formula & functional & energy per unit interface area [J m-2] \\
\hline
PtZn/β-Ga$_{2}$O$_{3}$ (001) interface & r2SCAN & 1.54 \\
TiPt$_{3}$/AlGaN$_{2}$ (0001) interface & r2SCAN & 1.13 \\
Hf2Si on Si(111), with segregated Te & r2SCAN & 1.09 \\
titanium monotelluride/4H-SiC (000-1) interface & r2SCAN & 1.72 \\
Pd$_{2}$B/AlGaN$_{2}$ (000-1) interface & r2SCAN & 1.79 \\
calcium/diamond (100) interface & r2SCAN & 3.60 \\
cobalt/cadmium telluride (110) interface & r2SCAN & 1.65 \\
Ti$_{2}$Pd/germanium (110) interface & r2SCAN & 0.08 \\
magnesium/InAlAs$_{2}$ (110) interface & r2SCAN & -0.59 \\
Cu$_{2}$As/germanium (100) interface & r2SCAN & 0.05 \\
TiPt$_{8}$/silicon (100) interface & r2SCAN & -1.69 \\
titanium trialuminide/3C-SiC (110) interface & r2SCAN & 2.42 \\
InBi on 3C-SiC(001) & r2SCAN & 1.51 \\
zirconium trialuminide/AlGaN$_{2}$ (10-10) interface & r2SCAN & 1.01 \\
Pd$_{2}$B/SiGe (110) interface & r2SCAN & 0.18 \\
Ni$_{2}$In$_{3}$/InAlAs$_{2}$ (110) interface & r2SCAN & 0.81 \\
erbium monosilicide/silicon (110) interface, with Ge segregation & r2SCAN & 0.93 \\
strontium monogermanide/zinc oxide (10-10) interface & r2SCAN & -1.59 \\
PtSn2 on Si(111) & r2SCAN & 0.46 \\
osmium dioxide/6H-SiC (000-1) interface & r2SCAN & -2.94 \\
barium/zinc sulfide (110) interface & r2SCAN & -4.95 \\
YIr/zinc sulfide (110) interface & r2SCAN & -0.45 \\
trivanadium silicide/silicon (100) interface, with Se segregation & r2SCAN & 1.05 \\
WC on GaAs(110) & r2SCAN & 2.65 \\
divanadium carbide/AlGaSb$_{2}$ (001) interface & r2SCAN & 1.17 \\
LaGa$_{2}$/silicon (100) interface & r2SCAN & 0.59 \\
Nb2AlC on AlGaN2(0001) & r2SCAN & -1.43 \\
Ta2Co on GaN(0001) & r2SCAN & 0.87 \\
Y on GaSb(110) & r2SCAN & -2.79 \\
Au$_{3}$In/silicon (111) interface & r2SCAN & 0.32 \\
ScCu/gallium nitride (10-10) interface & r2SCAN & -1.56 \\
Mg$_{3}$La/gallium nitride (0001) interface & r2SCAN & -0.27 \\